| Formula | Case | Method | Remark | Result |
|---|---|---|---|---|
| clean Mo(110) surface | reaction Mo(cht)(CO)3 → Mo(cht)(CO)2* + CO* (Mo(cht)(CO)3 = tricarbonyl(cycloheptatriene)molybdenum) at a full inhibitor layer of trimethoxy(propyl)silane (bound by Si(nPr)(OMe)3 → SiC5H13O2* + CH2O* + ½ H2; 2.0 per nm²), less one molecule per cell,, 1.54 nm² surface unit cell, gas-phase pressure of 10 Pa | transition-state theory on r2SCAN+rVV10 | not checked against measurements; a spectator ligand has slipped on or left its metal; an unconfirmed saddle; the inhibitors move aside, over an unknown barrier; with estimated vibrations | lg(k_rev/s⁻¹), T = 250 °C 12.5; decadic logarithm of the reaction probability per incident molecule at 250 °C 0.0 |
| CH2CCHCCH(a) → CHCCHCCH(a) + H(a) on CoAl(110)-Al/Co | - | harmonic transition-state theory on r2SCAN+rVV10//rev-vdW-DF2 | the same calculation in rev-vdW-DF2 missed its lab check on barriers; the slab's lower magnetic state isn't used | log10 of the forward rate constant in s⁻¹ at 200 °C 9.9; log10 of the forward rate constant in s⁻¹ at 300 °C 10.4; log10 of the forward rate constant in s⁻¹ at 400 °C 10.8; common logarithm of the rate constant of the back reaction in s⁻¹ per site, at 300 °C and unit coverages 4.9; log10 of the reactive uptake coefficient per gas-surface collision at T = 300 °C 0.0 |